First-principles data

L10 FePd was studied in DFT-LDA, where its ρ equals 10.57 g/cm3, its avg. NN distance r_NN equals 2.618 Å, its unit cell dimension a equals 2.631 Å, its lattice parameter c equals 3.683 Å and its average distance from the Pd site to its 14 nearest neighbors equals 2.774 Å. Experiment gives it a = 2.73, c = 3.73 Å (L1_0, small primitive tetragonal cell). BaCuF4 in Cmc21 (+3% biaxial strain in the (001) plane) was studied in PBE+D3(BJ), where its maximum local spin moment equals 0.826 μ_B. V2TiWO8 in Cmmm was studied in DFT-LDA, where its maximum local spin moment equals 1.117 μ_B. Within DFT (PBEsol), CoAl in Pm-3m (on the lattice of TiCo) is found to have a D(E) averaged from about 0.2 eV below to about 0.2 eV above E_F of 0.521 states/eV per atom, a ⟨v_F⟩ of 2.585 10⁵ m/s, an elastic modulus C12 of 72.77 GPa, an elastic modulus C44 of 102.7 GPa and a maximum local spin moment of 0.000 μ_B. K3PCl6 in Fm-3m was studied in HSE06 hybrid DFT, where its theoretical energy band gap equals 3.85 eV. MoO3 in Ama2 (on the lattice of CrO3) was studied in r2SCAN+rVV10, where its theoretical energy band gap equals 3.12 eV. Measurements on unstrained MoO3 (Pnma) find a band gap of 2.9 eV (crystalline). Within r2SCAN meta-GGA, TiPbCaSrO6 in I-4 is found to have a conduction-band effective mass of 0.42 mₑ. BiCs3 in Fm-3m (on the lattice of Cs3Sb) was studied in GW (G₀W₀@PBEsol), where its theoretical E_g (direct) equals 1.349 eV. Al4Cu3Co in P3m1 was studied in DFT (PBEsol), where its magnetic moment per atom equals 0.12 μ_B/atom. Within r2SCAN meta-GGA, Fe2Mn3LiO8 in R3m (at 3 GPa) is found to have a magnetic moment per atom of 1.01 μ_B/atom. Within GLLB-SC, Al2Ga3P4As in Cm (+1% uniaxial strain along [001]) (remark: doubtful) is found to have a conduction-band effective mass of 0.37 mₑ. Within RPBE, zinc-blende SnGe (+3% biaxial strain in the (001) plane, other dimensions held) is found to have a D(E) averaged from about 0.2 eV below to about 0.2 eV above E_F of 0.096 states/eV per atom, a ΔE vs. the undeformed cell of 15.15 meV/atom and an average in-plane stress (tensile positive) of 2.435 GPa.